{"compound": "gas-phase dissociative electron attachment e⁻ + SbMe2 → SbMe⁻ + CH3", "method": "PBE0-D3(BJ)//ωB97X-D3(BJ)", "remark": "not checked against measurements", "thermodynamic threshold energy at 0 K [eV]": 1.29}
{"compound": "short-circuited TaC(111)/ZrO2(001)/TaC(111) capacitor with a polar Pca2_1 film and C-terminated electrodes", "system": "d = 8 cation planes, B1-phase TaC strained to be commensurate with the film, one domain, abrupt junctions, P referred to the cubic fluorite parent phase", "method": "PBEsol with a finer k-mesh on r2SCAN+rVV10 geometries", "remark": "the same calculation in r2SCAN+rVV10 missed its lab check; an electrode reconstructed; includes any change in the interface's bonding", "electron barrier change ΔΦ_n upon polarization switching (away from the electrode minus toward it) [eV]": -0.03}
{"compound": "gas-phase dissociative ionization e⁻ + In(dmp) → In⁺ + dmp + 2 e⁻", "system": "dmp: 3-dimethylaminopropyl", "method": "B2GP-PLYP-D3(BJ)//ωB97X-D3(BJ)", "remark": "not checked against measurements", "thermodynamic threshold energy at 0 K [eV]": 8.26}
{"compound": "adlayer of EtCp on Si-terminated CoSi2(111)", "system": "slab area 1.12 × 10⁻¹⁴ cm² per cell", "method": "optB88-vdW//rev-vdW-DF2", "remark": "not checked against measurements; the surface itself rearranges; the thin slab's top layer has slid", "average formation energy per adsorbate at a coverage of 4.5 nm⁻², relative to gas-phase CH4 and H2 [eV]": 6.70}
{"compound": "a-In–Ga–Zn–O with cation ratio In:Ga:Zn = 3:1:1", "system": "Zn atom (bonded to 4 O; 2.91 Å from the defect) at interstitial H (charge +1; as a hydroxyl; nearest metals In at 2.6 Å, Zn at 2.7 Å, In at 2.7 Å, Ga at 2.7 Å and In at 2.8 Å)", "method": "HSE06 on r2SCAN geometries", "remark": "such values missed their lab check; a learned potential made the glass; the sign means little, as η is near 1", "electric quadrupole interaction constant C_Q(⁶⁷Zn) [MHz]": -16.4}
{"compound": "wurtzite aluminum nitride", "space_group": "No. 186", "system": "substitutional Sc impurity at the Al site adjacent to interstitial H (Sc_Al–H_i), q = -1, point group Cs", "method": "RPBE at r2SCAN's lattice", "interatomic distance d_H–Al from the defect H, averaged over 2 adjacent Al atoms [Å]": 1.786}
{"compound": "HfZrO4", "space_group": "Pc", "system": "Mg on Hf's site next to interstitial H, polar orthorhombic phase, Hf and Zr in alternate (001) planes, charge -1, C1 symmetry, local vibrational mode: the 2nd highest of 2, a bend or wag of H across its bond to O", "method": "r2SCAN", "fraction of the mode's kinetic energy localized on the defect's H atom": 0.92}
{"compound": "gaseous TaFCl2", "system": "name: dichlorofluorotantalum", "method": "B2GP-PLYP-D3(BJ)//ωB97X-D3(BJ)", "remark": "not checked against measurements", "anion vertical detachment energy [eV]": 1.46}
{"compound": "an adlayer of CN on Si-terminated TaSi2(10-12)", "system": "1.53 nm² cell", "method": "RPBE//rev-vdW-DF2", "remark": "not checked against measurements; the surface itself rearranges; lies above a mixture of thinner and denser layers in rev-vdW-DF2", "Ē_f per adsorbate (θ = 7.9 nm⁻², zero of energy: CH4(g), NH3(g), H2(g)) [eV]": 2.92}
{"compound": "W at the Σ5 (210)[001] symmetric tilt grain boundary in fcc Ir", "system": "segregant areal density 1.21 nm^-2", "method": "PBEsol", "remark": "the same calculation in r2SCAN missed its lab check", "segregation energy at the most stable site, relative to the most stable site in bulk Ir (negative = bound) [eV]": -0.11}
{"compound": "a-SiO2 slab with 4.1 surface OH per nm²", "system": "reaction MoF6 → MoF5* + F* at a full inhibitor layer of (dimethylamino)trimethylsilane (bound by SiMe3(NMe2) + H* → SiC3H9* + C2H7N; 2.8 per nm²), less one molecule per cell,, cell footprint 1.45 nm², gas pressure set to 10 Pa", "method": "transition-state theory on rev-vdW-DF2//r2SCAN+rVV10", "remark": "not checked against measurements; an unconfirmed saddle; one patch of a glass that a learned potential made; the slab has a lower form; with estimated vibrations", "decadic logarithm of the rate coefficient in s⁻¹ for reaction out of the adsorbed state at 400 °C": 6.1}
{"compound": "amorphous HfO2 surface with OH at an areal density of 6.7 nm⁻²", "system": "O atom (in Cl4MoO; bonded to Mo) of reacted MoOCl4 (split into Cl3MoO (on O) and Cl (on Hf)), surface coverage 0.84 nm⁻²", "method": "r2SCAN ΔSCF on r2SCAN+rVV10 geometries", "remark": "its lab check passed, but had no case like this; one small patch, and a learned potential made the glass; other products may be lower; less sure, as electrons probably drifted into a level that the hole pulls down", "O 1s binding energy (referenced to the vacuum level of the adsorbate-free surface, calibrated to one measured line) [eV]": 536.14, "ΔBE(O 1s) vs. the substrate peak [eV]": 1.79, "O 1s core-level shift from the substrate line (final-state part only) [eV]": -0.34}
{"compound": "aqueous reaction HF + H15FOSi10 (SMILES O[Si]1(F)[SiH]2[SiH2][SiH]3[SiH2][SiH]([SiH2]2)[SiH2][SiH]1[SiH2]3) → H16F2OSi10 (SMILES O[Si](F)(F)[SiH]1[SiH2][SiH]2[SiH2][SiH2][SiH2][SiH]([SiH2]2)[SiH2]1)", "system": "pure water as a continuum only, non-dissociated solutes at 1 mol/L", "method": "r2SCAN-D4/SMD//B3LYP-D4", "remark": "checked against only a few measurements; the continuum hydrates HF too weakly", "ΔG_rxn at 25 °C [kJ mol⁻¹]": -106.1}
{"compound": "Σ49 (9-14)[11-2] symmetric tilt grain boundary in fcc Rh", "method": "r2SCAN", "remark": "this method missed its lab check", "GB energy [J m⁻²]": 1.634, "V_exc/A [Å]": 0.36}
{"compound": "EI fragmentation AlH + e⁻ → H⁺ + Al + 2e⁻ in the gas phase", "method": "CCSD(T)//ωB97X-D3(BJ)", "remark": "not checked against measurements", "thermodynamic threshold energy at 0 K [eV]": 16.66}
{"compound": "adsorbed CCHCHCHCCHC on Ru(10-11)", "method": "rev-vdW-DF2", "shortest interfacial C–Ru bond, adsorbate C to surface Ru [Å]": 1.99, "d_max(C-C) within the adsorbate [Å]": 1.45}